First-principles data

Crystal & Space group & Case & Theory & Remark & Result \\
\hline
Mn$_2$InGe & P4/mmm & - & DFT (PBEsol) & - & net spin moment 0.9 Bohr magnetons per atom \\
Ta$_2$V$_3$ & Fmmm & - & RPA@r2SCAN & - & formation energy per atom 0.0 eV/atom \\
SnSi$_5$ & P3m1 & - & B3PW91 & - & calculated smallest direct gap 1.511 eV \\
ordered Zr$_{0.5}$Ti$_{0.5}$B$_2$ & P6/mmm & 2 + 2 superlattice & r2SCAN meta-GGA & - & basal-plane ρ$_e$-ph at 300 K 5.997 micro-ohm cm; 300 K lattice-scattering resistivity along c 8.515 micro-ohm cm; λ$_e$-ph 0.135; electronic mean free path at T = 300 K 37.81 nm \\
HfS & I41md & -2% biaxial strain in the (001) plane & HSE06 hybrid DFT & - & calculated VBM–CBM gap 0.2 eV \\
ordered Ba$_2$ZnSb$_{1.5}$P$_{0.5}$ & Cm & - & MACE-MPA-0 (machine-learned potential) & - & isotropic shear modulus μ (Hill approximation) 16.32 GPa; Young's modulus E in the Hill approximation 42.34 GPa; Voigt-Reuss-Hill Poisson ratio ν$_{VRH}$ 0.298; longitudinal acoustic velocity (polycrystalline average) 3.306 km s⁻¹; transverse sound velocity v$_t$ of the polycrystalline aggregate 1.775 km s⁻¹; Debye temperature from elastic wave velocities 181.2 K \\
PbSnSSe & R-3m & -2% biaxial strain in the (0001) plane & PET-MAD-S 1.6 (machine-learned potential) & without LO-TO splitting & highest-frequency Γ mode without LO–TO splitting 226 cm⁻¹ \\
ordered Sc$_{0.5}$Al$_{0.5}$N & P4/mmm & at 2 GPa & DD-PBE0 & - & calculated smallest direct gap 1.364 eV \\